{"formula": "tetragonal Ta3Al5", "sg": "P4/mmm", "case": "In substituting for Al (In_Al) (next to 8 Al and 4 Ta), 1 of 20 replaced", "xc": "r2SCAN+rVV10", "remark": "doubtful: it includes the strain energy of another functional's geometry", "substitution energy [eV]": 0.9}